First-principles data

(110)-oriented double perovskite Ba2GdNbO6 surface (No. 87), O termination above 2 Ba, from the bulk band edges by DFT (r2SCAN) → E_vac − E_VBM 4.04 eV
(100)-oriented melilite Sr2CoGe2O7 surface, O termination above Sr, from the bulk band edges by hybrid DFT (HSE06) → E_vac − E_VBM 6.54 eV
(001)-oriented Ca1 Cu1 F4 surface (No. 140), a half-occupied layer of Cu termination above 2 F, from the bulk band edges by hybrid DFT (HSE06) → E_vac − E_VBM 9.35 eV
(112)-oriented zircon-type TaBO4 surface, O termination above O and TaB, from the bulk band edges by DFT (r2SCAN) → E_vac − E_VBM 8.19 eV
(101)-oriented Ba2 Ca1 F2 O2 surface (No. 139), a half-occupied layer of CaO termination above F, from the bulk band edges by hybrid DFT (HSE06) → E_vac − E_VBM 4.39 eV
(100)-oriented Al1 La3 Mg1 O8 Sr1 surface (No. 38), a half-occupied layer of O termination above La2MgO2, from the bulk band edges by DFT (r2SCAN) → E_vac − E_VBM 5.90 eV
(110)-oriented Cd3 O4 Zn1 surface (No. 31), Cd termination above O and Cd, from the bulk band edges by hybrid DFT (HSE06) → E_vac − E_VBM 6.31 eV
(111)-oriented Ag2 O4 Se1 surface (No. 70), Ag termination above O, from the bulk band edges by DFT (r2SCAN) → E_vac − E_VBM 5.99 eV
(110)-oriented Ba2 Ce1 O6 Pt1 surface (No. 225), 2 O termination above Ba2CePtO2, from the bulk band edges by DFT (r2SCAN) → E_vac − E_VBM 5.85 eV
(001)-oriented Ba1 Cu2 O7 Si2 surface (No. 62), 2 O termination above 2 Cu, from the bulk band edges by DFT (r2SCAN) → E_vac − E_VBM 6.02 eV
(10-2)-oriented Bi1 O9 Ta3 surface (No. 11), 2 O termination above 2 O and O, from the bulk band edges by hybrid DFT (HSE06) → E_vac − E_VBM 8.50 eV
(110)-oriented C1 Cl18 Rb4 Zr6 surface (No. 12), Rb termination above Cl and Cl, from the bulk band edges by r2SCAN+rVV10 → E_vac − E_VBM 4.59 eV